DFT results

We ran RPBE on a (110)-oriented surface of C11b TaNi$_{2}$ and found that its adsorption energy of CO by RPBE is -1.38 eV.
We ran RPBE on Y$_{4}$BiSb$_{3}$ [P6$_{3}$/mmc] (remark: −0.61 eV on another face) and found that its adsorption energy of CO by RPBE is -1.86 eV.
When a (001)-oriented surface of LuHf$_{2}$IrGeAs [Pmmn] is calculated with RPBE, the adsorption energy of CO by RPBE is -0.50 eV.
When TiPd12 [Im-3] is calculated with RPBE, the adsorption energy of CO by RPBE is -1.59 eV.
When a (010)-oriented surface of ReIrAl$_{3}$ [Cmcm] is calculated with RPBE, the adsorption energy of CO by RPBE is -0.67 eV.
We ran RPBE on a (010)-oriented surface of ScHf$_{2}$GeSi$_{2}$ [Cmcm] (slab: large) and found that its adsorption energy of CO by RPBE is -0.54 eV.
When a (01$\bar{1}$5)-oriented surface of InSnO$_{2}$ [R$\bar{3}$m] is calculated with RPBE, the adsorption energy of CO by RPBE is -0.02 eV.
When the (110) surface of Ni2Cu2Zn3Ge [P4/mmm] is calculated with RPBE (remark: relaxed again to a volume 10% larger than its try's), the adsorption energy of CO by RPBE is -0.91 eV.